First-principles data

Crystal & Space group & Case & Functional & Remark & Result \\
\hline
monoclinic HfO2 & P21/c & Ru on Hf's site, net spin 2 μB at charge 0 and 1 μB at charge -1 & DD-r²SCAN & such values missed their lab check & emission width at 0 K (electron capture at charge 0) 0.54 eV \\
α-quartz SiO2 & P3_221, #154 & magnesium-tin pair (MgSi–SnSi), total spin moment of 1 μB in the -1 charge state and 0 μB in the -2 charge state, with a metastable structure in the -2 charge state & HSE06 & such values missed their lab check & emission width at 0 K (electron capture at charge -1) 0.67 eV; emission width at 0 K (hole capture at charge -2) 0.52 eV \\
4H-SiC & P6_3mc, #186 & rhodium substitutional on silicon (RhSi), hexagonal Si site, spin moment 0 μB in charge state +1 and 1 μB in charge state 0 & r2SCAN & such values missed their lab check & emission width at 0 K (electron capture at charge +1) 0.36 eV; emission width at 0 K (hole capture at charge 0) 0.35 eV \\
diamond cubic Si & Fd-3m, #227 & scandium interstitial (Sc_i), total magnetic moment 2 μB for q = +1 and 3 μB for q = 0 & HSE06 & the spin is unsure; such values missed their lab check & emission width at 0 K (electron capture at charge +1) 0.08 eV; emission width at 0 K (hole capture at charge 0) 0.10 eV \\
beta-Si3N4 & - & germanium-vacancy pair (GeSi–VN), N site with Si coordination number 3 and average bond distance 1.74 Å, supercell moment 0 μB for charge +1, 1 μB for charge 0, metastable atomic arrangement for charge 0 & HISS & such values missed their lab check & emission width at 0 K (electron capture at charge +1) 0.54 eV; emission width at 0 K (hole capture at charge 0) 0.54 eV \\
wurtzite GaN & - & tin-vacancy pair (SnGa–VGa), total magnetic moment 3 μB for q = +1 and 2 μB for q = 0 & DD-r²SCAN & the spin is unsure; such values missed their lab check & emission width at 0 K (electron capture at charge +1) 0.38 eV; emission width at 0 K (hole capture at charge 0) 0.39 eV \\